| Formula | Space group | Theory | Mean hole mass [mₑ] |
|---|---|---|---|
| K2BeSe2 | Ibam, no. 72 | r²SCAN, averaged at 300 K, over all directions | 1.98 |
| Ag2GeTe2S | Cmc21, no. 36 | r²SCAN+rVV10, averaged at 300 K | 0.87 |